Calculated properties

Formula; System; Theory; Remark; log10 of the Ru(0001)/SiO₂ uptake rate ratio at 250 °C
clean Ru(0001) surface versus an a-SiO₂ surface with 4.1 OH groups per nm²; "initial uptake of MoCl5 after the inhibitor bis(dimethylamino)dimethylsilane (100 Pa; a full layer wherever it stays), partial pressure of the precursor: 10 Pa"; transition-state theory on r2SCAN+rVV10 (no better than guessing on published processes); "this method missed its lab check on sticking probabilities; first steps on ideal surfaces, not a film's selectivity; one patch of a glass that a learned potential made; the slab has a lower form; this approach missed its lab check on selectivity; uptake on Ru(0001) is rough"; 6.8